Compound, Space group, Theory, Remark, Lowest ω_opt(Γ) (< 0 if imaginary) [cm^-1]
VRuFe2, P4/mmm, PET-OMat-S (machine-learned potential), -, 165.6
NbCu3, Fm-3m, PET-MAD-S 1.6 (machine-learned potential), -, 163.6
Ca2WO4, I4/mmm, PET-OMat-S (machine-learned potential), -, -78.23
FeCuSi, P63/mmc, r²SCAN, not the ground state; doubtful, -54.48